| formula | symmetry | case | theory | remark | result |
|---|---|---|---|---|---|
| Mg7Li | P-6m2 | - | HSE06 | doubtful: the k-mesh, or the interpolation on it, may be too coarse | density of states within about 0.2 eV of the Fermi energy 0.352 states/eV per atom |
| K4AuCuAsP | Cm | pressurized to 1 GPa | HSE12 | - | calculated VBM–CBM gap 1.9 eV |
| ZrTaNb | P3m1 | -3.6% biaxial strain parallel to (0001) | PBEsol | - | density of states within about 0.2 eV of the Fermi energy 1.237 states/eV per atom; average electron speed at the Fermi level 3.221 10⁵ m/s; ΔE vs. the undeformed cell 33.13 meV per atom; mean biaxial stress (tension positive) -7.541 GPa |
| In4Ga3P3As4 | R3m | pressurized to 1.5 GPa | r²SCAN | - | calculated VBM–CBM gap 0.4 eV |